compound  space group  system  functional  remark  result  measured
Al₂InBP₄  Amm2  -  DFT-r2SCAN  -  length of lattice vector a 3.782 angstrom; cell length b 7.661 angstrom; lattice parameter c 10.75 angstrom  -
ScMoB2  Amm2  -  DFT-r2SCAN  -  length of lattice vector a 3.105 angstrom; cell length b 3.258 angstrom; lattice parameter c 9.021 angstrom; mass per unit volume 5.914 g/cm³; nearest-neighbor distance averaged over all atoms 2.097 angstrom; shortest interatomic distance d_min 1.816 angstrom  -
Ag-Al compound Ag₄Al₃  I4mm  Pb_{Al} defect (site 1 of 3), on 1 of 15 sublattice sites  DFT-r2SCAN  -  length of lattice vector a 2.884 angstrom; lattice parameter c 28.77 angstrom; mean distance between the dopant and its 12 nearest neighbours 3.052 angstrom; ΔV_atom/V_atom 2.774 %  -
BaO₄ (barium oxide)  C2/c  -  DFT-r2SCAN  -  length of lattice vector a 4.944 angstrom; cell length b 8.434 angstrom; lattice parameter c 6.743 angstrom; mass per unit volume 4.761 g/cm³; nearest-neighbor distance averaged over all atoms 1.606 angstrom; lattice parameter β (conventional cell) 92.71 °  -
Ga₇InP₂As₆  Cmm2  Sb_{As} defect (site 3 of 3), on 1 of 12 sublattice sites  DFT-r2SCAN  -  length of lattice vector a 8.060 angstrom; cell length b 8.062 angstrom; lattice parameter c 11.38 angstrom; mean distance between the dopant and its 4 nearest neighbours 2.585 angstrom; ΔV_atom/V_atom 1.557 %  -
AlZr₄C₂Sb  P6̄m2  -  DFT-r2SCAN  -  length of lattice vector a 3.376 angstrom; lattice parameter c 14.34 angstrom  -
CaGa4O7  C2/c  H substituting for O (site 3 of 4), 1 in 14  DFT-r2SCAN  -  length of lattice vector a 12.94 angstrom; cell length b 9.147 angstrom; lattice parameter c 5.695 angstrom; mean distance between the dopant and its 2 nearest neighbours 1.808 angstrom; ΔV_atom/V_atom 0.263 %  -
Fe₃AlSi₂ (iron aluminum silicide)  P4/mmm  Co_{Fe} defect (next to 4 Al, 6 Fe and 4 Si), on 1 of 12 sublattice sites  DFT-PBEsol  -  length of lattice vector a 2.757 angstrom; lattice parameter c 8.318 angstrom; mean distance between the dopant and its 14 nearest neighbours 2.565 angstrom; ΔV_atom/V_atom -0.125 %  -
ZrNi₂Si₂ (zirconium nickel silicide)  P4/nmm  W_{Zr} defect, on 1 of 8 sublattice sites  DFT-r2SCAN  -  length of lattice vector a 3.725 angstrom; lattice parameter c 9.611 angstrom; mean distance between the dopant and its 16 nearest neighbours 2.926 angstrom; ΔV_atom/V_atom -1.222 %  -
CaNb₃O₆ (calcium niobium oxide)  Immm  Zr_{Nb} defect (6-fold site), on 1 of 12 sublattice sites  DFT-r2SCAN  -  length of lattice vector a 6.696 angstrom; cell length b 7.118 angstrom; lattice parameter c 10.28 angstrom; mean distance between the dopant and its 6 nearest neighbours 2.132 angstrom; ΔV_atom/V_atom 0.760 %  -
1T-ZrTe2  P-3m1  -  r2SCAN+D3(BJ)  -  length of lattice vector a 3.985 angstrom; lattice parameter c 6.705 angstrom  a = 3.95 Å (CdI2 type)
Ti-Ta-Nb-Al compound Ti₂TaNbAl₁₂  P4/mmm  Hg_{Al} defect (next to 8 Al and 4 Nb), 4.17% Hg doping  DFT-r2SCAN  -  length of lattice vector a 3.852 angstrom; lattice parameter c 17.20 angstrom; mean distance between the dopant and its 12 nearest neighbours 2.857 angstrom; ΔV_atom/V_atom 1.749 %  -
Sc₅Co₂Te (scandium cobalt telluride)  Fmmm  -  DFT-r2SCAN  -  length of lattice vector a 9.669 angstrom; cell length b 9.669 angstrom; lattice parameter c 13.61 angstrom  -
WOBr₂I₂  C2/m  Te_{Br} defect, on 1 of 10 sublattice sites  r2SCAN+rVV10  -  length of lattice vector a 13.28 angstrom; cell length b 3.765 angstrom; lattice parameter c 9.124 angstrom; mean dopant–nearest-neighbour distance 2.545 angstrom; ΔV_atom/V_atom 0.388 %  -
AlIn₃P₂Sb₂  Pm  Sn_{In} defect (site 3 of 3), on 1 of 12 sublattice sites  DFT-r2SCAN  -  length of lattice vector a 6.055 angstrom; cell length b 4.310 angstrom; lattice parameter c 8.785 angstrom; mean distance between the dopant and its 4 nearest neighbours 2.778 angstrom; ΔV_atom/V_atom 0.649 %  -
LaNa₂O₆I  R3̄  F_{O} defect, on 1 of 18 sublattice sites  DFT-HSE06  -  length of lattice vector a 5.851 angstrom; lattice parameter c 14.33 angstrom; ΔV_atom/V_atom 2.625 %  -
Pb7S3SeTe3  Cm  -  DFT-r2SCAN  -  length of lattice vector a 7.650 angstrom; cell length b 4.411 angstrom; lattice parameter c 25.32 angstrom  -
HfCoSi  Pnma  -  DFT-r2SCAN  -  length of lattice vector a 6.361 angstrom; cell length b 3.811 angstrom; lattice parameter c 7.018 angstrom; mass per unit volume 10.37 g/cm³; nearest-neighbor distance averaged over all atoms 2.442 angstrom; mean Hf–neighbor distance (16 nearest neighbors) 2.955 angstrom  -
Sr₂CrNbO₆ (strontium chromium niobium oxide)  C2/m  N_{O} defect (5-fold site), on 1 of 18 sublattice sites  DFT-r2SCAN  not the ground state  length of lattice vector a 9.640 angstrom; cell length b 5.562 angstrom; lattice parameter c 5.587 angstrom; mean distance between the dopant and its 2 nearest neighbours 1.906 angstrom; ΔV_atom/V_atom -0.220 %  -
Fe-Co-Ni compound FeCoNi₃  P3m1  Ru_{Co} defect (next to 6 Co, 3 Fe and 3 Ni), 12.5% Ru doping  DFT-PBEsol  -  length of lattice vector a 2.463 angstrom; lattice parameter c 20.08 angstrom; mean distance between the dopant and its 12 nearest neighbours 2.469 angstrom; ΔV_atom/V_atom 0.213 %  -
rutile TiO₂  P4₂/mnm  Ce_{Ti} defect, on 1 of 8 sublattice sites  DFT-PBEsol  -  length of lattice vector a 4.703 angstrom; lattice parameter c 3.026 angstrom; mean distance between the dopant and its 6 nearest neighbours 2.199 angstrom; ΔV_atom/V_atom 7.894 %  -
kesterite-type SnZnCu₂S₄  -  Se_{Zn} defect, on 1 of 4 sublattice sites  DFT-r2SCAN  -  length of lattice vector a 5.446 angstrom; lattice parameter c 10.91 angstrom; mean distance between the dopant and its 4 nearest neighbours 2.617 angstrom; ΔV_atom/V_atom 1.979 %  -
Ni₄La₂GeP₃  P4mm  -  DFT-r2SCAN  -  length of lattice vector a 4.036 angstrom; lattice parameter c 9.773 angstrom  -
YHfGe (yttrium hafnium germanide)  P4/nmm  Sc_{Hf} defect, on 1 of 8 sublattice sites  DFT-r2SCAN  -  length of lattice vector a 4.178 angstrom; lattice parameter c 7.851 angstrom; mean distance between the dopant and its 8 nearest neighbours 2.941 angstrom; ΔV_atom/V_atom 0.090 %  -
ZrO₂ (zirconium oxide)  Pca2₁  Ca_{Zr} defect, on 1 of 8 sublattice sites  DFT-HSE06  -  length of lattice vector a 5.205 angstrom; cell length b 5.183 angstrom; lattice parameter c 5.193 angstrom; mean distance between the dopant and its 7 nearest neighbours 2.374 angstrom; ΔV_atom/V_atom 3.411 %  -
Pt-Au-Al compound PtAuAl₄  P4/mmm  Pb_{Al} defect, on 1 of 16 sublattice sites  DFT-r2SCAN  -  length of lattice vector a 4.235 angstrom; lattice parameter c 6.066 angstrom; mean distance between the dopant and its 10 nearest neighbours 2.938 angstrom; ΔV_atom/V_atom 2.966 %  -
Co-Cu compound Co₃Cu  P6̄m2  -  DFT-r2SCAN  -  length of lattice vector a 2.476 angstrom; lattice parameter c 16.47 angstrom  -
Ba₃Zn₂P₄ (barium zinc phosphide)  C2/m  Ag_{Zn} defect, on 1 of 8 sublattice sites  DFT-r2SCAN  -  length of lattice vector a 16.70 angstrom; cell length b 4.347 angstrom; lattice parameter c 7.053 angstrom; mean distance between the dopant and its 4 nearest neighbours 2.658 angstrom; ΔV_atom/V_atom 0.599 %  -
In₇N₂P₃As₂  Cm  Sn_{As} defect (site 1 of 2), 25% Sn doping  DFT-r2SCAN  -  length of lattice vector a 13.46 angstrom; cell length b 3.980 angstrom; lattice parameter c 12.26 angstrom; mean distance between the dopant and its 4 nearest neighbours 2.741 angstrom; ΔV_atom/V_atom 1.558 %  -
La₄YSe₅ (lanthanum yttrium selenide)  I4/mmm  -  DFT-r2SCAN  -  length of lattice vector a 4.273 angstrom; lattice parameter c 30.23 angstrom; mass per unit volume 6.254 g/cm³; nearest-neighbor distance averaged over all atoms 2.981 angstrom; shortest interatomic distance d_min 2.879 angstrom  -
LaCuO₃ (lanthanum copper oxide)  R3̄c  Y_{La} defect, on 1 of 8 sublattice sites  DFT-r2SCAN  -  length of lattice vector a 5.482 angstrom; lattice parameter c 13.10 angstrom; mean distance between the dopant and its 9 nearest neighbours 2.551 angstrom; ΔV_atom/V_atom -0.701 %  -
Pb4Sn2S3Te3  P3m1  Ga substituting for Sn (next to 3 S and 3 Te), 1 in 6  DFT-r2SCAN  -  length of lattice vector a 4.355 angstrom; lattice parameter c 21.63 angstrom; mean distance between the dopant and its 6 nearest neighbours 3.107 angstrom; ΔV_atom/V_atom -0.643 %  -